First-principles data

## orthorhombic Pt1 Sr1 in Cmcm
DFT (r2SCAN) results
mass density: 8.88 g/cm³
decomposition energy (negative if stable): 34 meV/atom
cohesive energy per atom: 4.61 eV atom⁻¹
electronic density of states at the Fermi level N(EF): 0.14 per eV per atom

## NiBi6Br in Cm
DFT (r2SCAN) results
mass density: 8.83 g/cm³
decomposition energy (negative if stable): 42 meV/atom
cohesive energy per atom: 2.56 eV atom⁻¹
electronic density of states at the Fermi level N(EF): 0.27 per eV per atom